First-principles data

At the PBEsol level, the (110) surface of Mn2Ag2AsS6 (C2/m) (15.2 Å film) (remark: not the ground state) shows a mean nearest-neighbour (NN) spacing of 2.299 Å, a distance between the top and bottom atomic planes of the slab of 13.58 Å and a smallest interatomic separation of 2.219 Å.
At the PBEsol level, the (100) surface of CaCo2P2 (P4/nmm) (7.7 Å film) shows a mean nearest-neighbour (NN) spacing of 2.318 Å, a distance between the top and bottom atomic planes of the slab of 6.128 Å and a smallest interatomic separation of 2.146 Å.
At the PBEsol level, an orthorhombic InSbSe₃(100) slab (Pnma) (10.1 Å film) shows a mean nearest-neighbour (NN) spacing of 2.657 Å, a distance between the top and bottom atomic planes of the slab of 11.77 Å and a smallest interatomic separation of 2.565 Å.
At the r²SCAN level, a monoclinic CuIn₂Se₃Cl(010) slab (Cm) (4.1 Å film) shows a mean nearest-neighbour (NN) spacing of 2.395 Å, a distance between the top and bottom atomic planes of the slab of 3.362 Å and a smallest interatomic separation of 2.222 Å.
According to r²SCAN, a tetragonal PdNiP(100) slab (P4/nmm) (10.7 Å film) has a mean nearest-neighbour (NN) spacing of 2.248 Å, a distance between the top and bottom atomic planes of the slab of 9.396 Å and a smallest interatomic separation of 2.164 Å.
At the r²SCAN level, a monoclinic Y₂Ta₂C₃(001) slab (C2/m) (10.9 Å film) shows a mean nearest-neighbour (NN) spacing of 2.196 Å, a distance between the top and bottom atomic planes of the slab of 8.878 Å and a smallest interatomic separation of 2.008 Å.
According to r²SCAN, a hexagonal MgZnIn(112̄0) slab (P6̄m2) (6.9 Å film) has a mean nearest-neighbour (NN) spacing of 2.845 Å, a distance between the top and bottom atomic planes of the slab of 5.087 Å and a smallest interatomic separation of 2.738 Å.
At the PBEsol level, the (101) surface of Ag2Zn2Sn (P4/mbm) (10.7 Å film) shows a mean nearest-neighbour (NN) spacing of 2.640 Å, a distance between the top and bottom atomic planes of the slab of 9.830 Å and a smallest interatomic separation of 2.501 Å.
At the r²SCAN level, a monoclinic LaAu₆(010) slab (C2/c) (7.8 Å film) shows a mean nearest-neighbour (NN) spacing of 2.778 Å, a distance between the top and bottom atomic planes of the slab of 6.908 Å and a smallest interatomic separation of 2.681 Å.
At the r²SCAN level, the (100) surface of RhAl8 (I4/mmm) (4.2 Å film) shows a mean nearest-neighbour (NN) spacing of 2.720 Å, a distance between the top and bottom atomic planes of the slab of 2.814 Å and a smallest interatomic separation of 2.656 Å.
According to r²SCAN, a hexagonal ScZr₈(101̄0) slab (P6/mmm) (7.4 Å film) has a mean nearest-neighbour (NN) spacing of 2.969 Å, a distance between the top and bottom atomic planes of the slab of 4.952 Å and a smallest interatomic separation of 2.864 Å.
According to r²SCAN, a tetragonal Nb₂Ru₃Al(101) slab (P4/mmm) (11.7 Å film) has a mean nearest-neighbour (NN) spacing of 2.567 Å, a distance between the top and bottom atomic planes of the slab of 10.80 Å and a smallest interatomic separation of 2.420 Å.